Calculated properties

| formula | symmetry | case | theory | remark | result |
|---|---|---|---|---|---|
| fluorite-type H2La | Fm-3m | r2SCAN structure | LAK | - | ballistic conductance per area (across the (001) plane) 0.412 ×10¹⁵ S/m²; ballistic conductance per area (across the (110) plane) 0.426 ×10¹⁵ S/m²; ballistic conductance per area (across the (111) plane) 0.450 ×10¹⁵ S/m² |
| 1L α-In2Se3 | - | in a form with sixfold metals and the middle anion centred (AbCaB), on the polar form's lattice | r²SCAN+rVV10 | not checked against measurements | energy relative to the polar form 88.73 meV per 5-atom cell |
| gas-phase ligand exchange Ir(Me-amd)(CO)2 + BH3 → IrH(CO)2 + BH2N(C(CH3)(NCH3))(CH3) | - | Me-amd: N,N'-dimethylacetamidinate | ωB97X-D3(BJ) | - | transition-state entropy at 298 K and 1 bar (relative to the separated reactants, singlet path, step 2 of 2) -180.8 J/(mol K); zero-point contribution to the transition-state enthalpy (relative to the separated reactants, singlet path, step 2 of 2) 14.5 kJ/mol |
| gallium dangling bond back-bonded to three nitrogen atoms near the interface of Si3N4 on polar GaN faces | - | 0.6 Å into the GaN from interface 1, the Ga face, (0001), of GaN against Si3N4, total charge 0, reaction: Ga• + H2 → Ga-H + H | HISS | one path at one site in one model; a route with other bond changes is lower; the released atom ends up bonded, not free; an end point may not be fully relaxed; more than one step, with one saddle converged; not checked against measurements | reverse barrier 0.36 eV |
| amorphous SiO2 | - | one HCl molecule | transition-state theory on PBE0-D3(BJ) on r²SCAN+rVV10 geometries | not checked against measurements; a learned potential made the glass; uncertain by an order of magnitude or more; a real film may be far more permeable | log10 of the permeability in mol/(m s Pa) (dilute gas, 200 °C, median over 5 cells) -29.0; log10 of the permeability in mol/(m s Pa) (dilute gas, 400 °C, median over 5 cells) -24.9; log10 of the permeability in mol/(m s Pa) (dilute gas, 900 °C, median over 5 cells) -20.6 |
| gaseous RuBr2(CO)3⁺ | - | doublet, cation of: dibromotricarbonylruthenium | ωB97X-D3(BJ) | - | Ru-Br distance (center to ligand) 2.459 Å; shortest Ru-C distance (center to ligand) 1.851 Å; longest Ru-C distance (center to ligand) 1.944 Å; Br-Ru-Br angle 69 degrees; smallest Br-Ru-C angle 97 degrees; largest Br-Ru-C angle 166 degrees |
| reaction HCN* → CN* + H* on Si-terminated ZrSi2(021) (axes c < a < b) | - | - | RPBE//rev-vdW-DF2 | the surface itself rearranges | activation barrier from the adsorbed reactant 1.26 eV; energy of the transition state relative to the gas-phase reactant 0.31 eV |
| amorphous In-Ga-Zn oxide (In:Ga:Zn = 5:1:6) | - | H atom (neighbours Zn at 1.71 Å (which has 3 O), Zn at 1.85 Å (3 O), Zn at 1.96 Å (4 O); nearest O at 2.57 and 2.59 Å; H at 1.96 Å) at an O vacancy holding two H (charge +1; as two H on metals; the missing O was bonded to 4 Zn; nearest metals Zn at 1.8 Å, Zn at 1.9 Å, Zn at 1.9 Å, Zn at 2.1 Å and Ga at 3.5 Å) | DFT-r2SCAN | a learned potential made the glass; the structure isn't a minimum in HSE06; this form is never the stable one in HSE06 | isotropic ¹H hyperfine coupling 392 MHz; principal ¹H hyperfine value (smallest in size) 390 MHz; principal ¹H hyperfine value (middle in size) 393 MHz; principal ¹H hyperfine value (largest in size) 394 MHz |
| gas-phase dissociation Ni(EtCp)F⁻ → Ni(EtCp)⁻ + F | - | - | ωB97M-V//ωB97X-D3(BJ) | not checked against measurements; the double hybrid and the other functionals disagree; a ground state's spin is unsure | dissociation energy at 0 K 5.80 eV |
| pair of neutral Cl and Hg atoms in vacuum | - | lowest electronic state found, relative to the separate atoms | scalar-relativistic Hartree-Fock | not checked against measurements | interaction energy (0.3 Å apart) 7939.8 eV; interaction energy (0.35 Å apart) 5354.3 eV; interaction energy (0.4 Å apart) 3722.1 eV; interaction energy (0.45 Å apart) 2643.5 eV; interaction energy (0.5 Å apart) 1922.1 eV; interaction energy (0.6 Å apart) 1087.4 eV |
| CdTe | F-43m | cleavage fracture on (111) planes, cut between atomic planes 2.84 Å apart, with Cd outermost on one side and Te on the other | DFT-r2SCAN | on a k-mesh that may miss the band edges | computed band gap (at a rigid opening of 0.15 Å) 1.10 eV; computed band gap (at a rigid opening of 0.3 Å) 0.98 eV; computed band gap (at a rigid opening of 0.45 Å) 0.81 eV; computed band gap (at a rigid opening of 0.6 Å) 0.63 eV; computed band gap (at a rigid opening of 0.64 Å) 0.58 eV; computed band gap (at a rigid opening of 0.8 Å) 0.37 eV |
| reaction Ir(MeCp)(cod)* → Ir(cyclo[C(CH2)CHCHCHCH])(cod)* + H* on Ir(111) precovered with 0.6 (MeCp) per nm² | - | 1.61 nm² cell, cod: 1,5-cyclooctadiene | harmonic transition-state theory on RPBE//rev-vdW-DF2 | may be too fast, as any rise to the separated fragments isn't counted; the reactant is unbound in this method, so this means little | log10 of the forward rate constant in s⁻¹ (200 °C) 4.3; log10 of the forward rate constant in s⁻¹ (300 °C) 5.8; log10 of the forward rate constant in s⁻¹ (400 °C) 6.8 |
| β-N4Si3 | - | Al-on-Si substitution (Al_Si), in its lowest form at each charge | DD-r²SCAN | not checked against measurements | lowest principal value of the elastic dipole (positive if it expands the crystal) (charge -1, Fermi level at the valence band top) 5.7 eV; middle principal value of the elastic dipole (positive if it expands the crystal) (charge -1, Fermi level at the valence band top) 8.3 eV; highest principal value of the elastic dipole (positive if it expands the crystal) (charge -1, Fermi level at the valence band top) 9.6 eV |
| gas-phase dissociative ionization e⁻ + Zn(SMe) → Zn + SMe⁺ + 2 e⁻ | - | - | B2GP-PLYP-D3(BJ)//ωB97X-D3(BJ) | not checked against measurements | thermochemical threshold energy at 0 K 10.07 eV |
| w-GaN:La with La at 16.7% of cation sites | - | stress-free, one quasi-random Ga40La8N48 cell | DFT-r2SCAN | not checked against measurements | longitudinal sound speed along c at open circuit 6.84 km/s |
| amorphous Ga2O3 | - | O atom (bonded to 3 Ga; 2.57 Å from the defect) at an O vacancy (charge 0; the missing O was bonded to 3 Ga; nearest metals Ga at 1.2 Å, Ga at 1.9 Å, Ga at 2.5 Å, Ga at 3.3 Å and Ga at 3.4 Å) | LAK on r²SCAN geometries | such values missed their lab check; a learned potential made the glass; includes a lasting rearrangement of the glass | quadrupole coupling C_Q of ¹⁷O -5.76 MHz |